Simulation summary

According to r2SCAN, LiSr8 [I4/mmm] has an elastic shear modulus of 6 GPa and a modulus of elasticity of 16 GPa. At the r²SCAN+rVV10 level, RbNa3Tl [Cmmm] (remark: the magnetic order is undecided) shows a site magnetic moment (max.) of 0.08 μB, a saturation magnetization of 0.00 T and a modulus of the electron spin polarization P(EF) of 28 %. At the HSEsol level, Bi15Sc16TaS48 [R3] shows an atomic volume of 23 Å^3/atom. According to HSE06, ScAlCO [P6_3mc] has a computed VBM–CBM gap of 2.2 eV. According to r2SCAN, CaZr2Ir2 [I4/mmm] has a formation energy per atom of -0.8 eV/atom. At the HSE06 level, SnSiO3 [P2/c] shows an atomic volume of 15 Å^3/atom. According to r2SCAN, the In3GaP4 (1 0 1) surface [I-42m] has a surface formation energy of 1.0 J m⁻². According to r2SCAN, M-NdNbO4 has a degree of elongation of the equilibrium particle shape of 1.1, a flatness of the Wulff polyhedron of 1.367, a Wulff area fraction of the main facet family of 25 %, an average surface energy γ_avg of the Wulff particle of 1.08 J m⁻², a formation energy ΔEf for a 5 nm crystallite of -3.284 eV/atom and a Wulff shape sphericity Ψ of 0.92.